We ran r2SCAN on Zr2CO (R-3m) and found that its volume is 13 Å³ per atom.
We ran PBEsol on Sr7In3N2 (No. 65) and found that its volume is 29 Å³ per atom.
When pyrite-type CdS2 (Pa-3) is calculated with HSE06, the calculated least direct gap is 2.45 eV, the density is 4.58 g/cm³ and the energy above competing phases is 86 meV/atom.
We ran Boltzmann equation in r²SCAN on δ-gadolinium pyrosilicate (No. 62) (remark: without scattering by spins) and found that its ratio of the best direction's lattice thermal conductivity to the worst's at 300 K by the Boltzmann equation in r2SCAN is 1.34, its lattice thermal conductivity in r2SCAN at 300 K in the worst direction is 4.11 W/(m K) and its mean lattice thermal conductivity at 300 K by the Boltzmann equation in r2SCAN is 4.76 W/(m K).
We ran r2SCAN on RbSc(SeO3)2 (No. 186) and found that its net magnetic moment is 0.0 μB per atom.
When MgZr2O5 (No. 63) is calculated with Boltzmann equation in r²SCAN, the share of the lattice thermal conductivity that is tunnelling between modes at 300 K by the Boltzmann equation in r2SCAN is 4.74 %, the ratio of the best direction's lattice thermal conductivity to the worst's at 300 K by the Boltzmann equation in r2SCAN is 1.27, the lattice thermal conductivity in its worst direction at 300 K by the Boltzmann equation in r2SCAN is 8.12 W/(m K), the mean width of the phonons, as a share of their frequency, in r2SCAN at 300 K is 2.6 % and the mean lattice thermal conductivity at 300 K by the Boltzmann equation in r2SCAN is 9.52 W/(m K).
When InAl2N3 (No. 36) is calculated with r2SCAN, the electronic permittivity is 5.06, the lowest optical vibration at Γ is 132 cm⁻¹, the highest vibration at Γ, with the longitudinal shift is 845 cm⁻¹ and the mean frequency of the polar vibrations is 409 cm⁻¹.
When SmB3O6 (C2/c) is calculated with HSE06, the lattice thermal conductivity in its best direction at 300 K by the Boltzmann equation in HSE06 is 7.39 W/(m K).
When a (10-1)-oriented EuGd2Te4 surface (No. 10) is calculated with r2SCAN, the work function is 4.5 eV.
When HgAsO3 (No. 162) is calculated with r²SCAN+rVV10, the formation energy is -1.1 eV per atom.
When ordered ScSe0.5S0.5 (No. 123) is calculated with r2SCAN, the root-mean-square Fermi velocity is 6.99 10⁵ m/s, the plasma frequency along a is 6.08 eV, the plasma frequency along b is 6.08 eV and the plasma frequency along c is 6.23 eV.
We ran r2SCAN on columbite-type calcium metaniobate and found that its bulk modulus is 108 GPa.
We ran r2SCAN on NaAg3HfTe4 (No. 215) and found that its net magnetic moment is 0.0 μB per atom.
We ran Boltzmann equation in r²SCAN on ordered Mg0.5Zn0.5Te0.5Se0.5 (No. 160) and found that its share of the lattice thermal conductivity that is tunnelling between modes at 300 K by the Boltzmann equation in r2SCAN is 0.44 %, its ratio of the best direction's lattice thermal conductivity to the worst's at 300 K by the Boltzmann equation in r2SCAN is 1.33, its lattice thermal conductivity in its worst direction at 300 K by the Boltzmann equation in r2SCAN is 11.43 W/(m K), its mean width of the phonons, as a share of their frequency, at 300 K by the Boltzmann equation in r2SCAN is 0.80 % and its mean lattice thermal conductivity at 300 K by the Boltzmann equation in r2SCAN is 13.95 W/(m K).
We ran r2SCAN on a (201)-oriented Th3Si2 surface (No. 127) and found that its surface energy is 1.3 J/m².
When ZnSnAsP (I212121) is calculated with HSE06, the lattice thermal conductivity in its best direction at 300 K by the Boltzmann equation in HSE06 is 23.41 W/(m K).